Li2 Na1 Pa1 S4 (P2/m, no. 10)
functional: DFT-r2SCAN
energy above hull: 44 meV/atom
cohesive energy: 4.45 eV/atom
density: 4.02 g/cm³
formation energy with spin-orbit coupling: -1.659 eV/atom

Cl6 Cu1 Os1 Tl1 (C2, no. 5)
functional: r2SCAN+rVV10
energy above hull: 85 meV/atom
cohesive energy: 3.33 eV/atom
density: 4.74 g/cm³
formation energy with spin-orbit coupling: -0.767 eV/atom

Bi1 Cl6 Na1 Sn1 (P-31c, no. 163)
functional: r2SCAN+rVV10
energy above hull: 28 meV/atom
cohesive energy: 3.07 eV/atom
density: 3.68 g/cm³
formation energy with spin-orbit coupling: -1.353 eV/atom

Cl6 Cu2 Hf1 (C2/c, no. 15)
functional: r2SCAN+rVV10
energy above hull: 61 meV/atom
cohesive energy: 3.96 eV/atom
density: 3.89 g/cm³
formation energy with spin-orbit coupling: -1.424 eV/atom